Simulation summary

## hydroxylated (001) surface of anatase TiO2 with 4.7 terminal OH groups per nm², surface Ti atom (bonded to 5 O, and to O of the adsorbate; 1.6 Å below the adsorbate-free surface's top heavy atom) beside the adsorbed product of the step OH* + HCOOH → O2CH* + H2O, coverage 0.78 per nm²
PBEsol ΔSCF on r2SCAN+rVV10 geometries results
remark: the real surface's full reconstruction is left out; the product may have lower forms; less sure for a transition metal in a compound
ΔE_B(Ti 2p3/2) relative to the substrate line: 0.13 eV

## bare TiN(100), surface Ti atom (bonded to 5 N, and to Se of the adsorbate; 0.1 Å below the adsorbate-free surface's top heavy atom) beside intact adsorbed H2Se, coverage 0.86 per nm²
RPBE ΔSCF on r2SCAN+rVV10 geometries results
remark: its lab check passed, but had no case like this
ΔE_B(Ti 2p3/2) relative to the substrate line: 0.03 eV

## TiSi2(001) (Strukturbericht C54, clean surface), surface Ti atom (bonded to 7 Si, and to N of the adsorbate; 0.1 Å above the adsorbate-free surface's top heavy atom; one of 2 alike) beside intact adsorbed Zr(NMe2)4, coverage 0.64 per nm²
r2SCAN ΔSCF on r2SCAN+rVV10 geometries results
remark: its lab check passed, but had no case like this; the thin slab distorts; the surface is metastable, as it has a lower form; a bond of the surface opens
ΔE_B(Ti 2p3/2) relative to the substrate line: 0.72 eV
Ti 2p3/2 initial-state shift vs. the substrate line: 1.01 eV
ΔBE_final(Ti 2p3/2) vs. substrate peak: -0.29 eV